First-principles data

When Bi2O3 (P21/c) is measured, the formation enthalpy is -573.9 kJ/mol. Within DFT-PBEsol, Bi₂O₃ in P-3m1 is found to have an E_form of -1.2 eV/atom.
TiMg in P-6m2 was studied in DFT-PBEsol, where its E_form equals 0.2 eV/atom.
In experiments on GeTe (R3m), the formation enthalpy is -0.174 eV/atom. gamma-GeTe in Pnma was studied in rev-vdW-DF2, where its E_form equals -0.1 eV/atom.
Sn2Se3S in R-3m was studied in DFT-r2SCAN, where its E_form equals -0.4 eV/atom.
Cu₃Al₂S₆ in R3 was studied in SevenNet-l3i5 (machine-learned potential), where its E_form equals -0.6 eV/atom.
Within DFT-PBEsol, Hg₂Zn₄Se₃Te₃ in P3m1 is found to have an E_form of -0.4 eV/atom.
Within LAK, AgInSeS in I212121 is found to have an E_form of -0.7 eV/atom.
ZrMoCS in P-6m2 was studied in DFT-PBE, where its E_form equals -0.8 eV/atom.
AlSc₂N₃ in P-3m1 was studied in DFT-PBEsol, where its E_form equals -1.8 eV/atom.
Ta₂VC₃ in Immm was studied in DFT-r2SCAN, where its E_form equals -0.6 eV/atom.
AgCuPdSn in R3m was studied in AM05 (remark: doubtful: it includes the strain energy of another functional's geometry), where its E_form equals -0.2 eV/atom.
Within PBE+D3, In2GaAlAs4 in Cm is found to have an E_form of -0.3 eV/atom.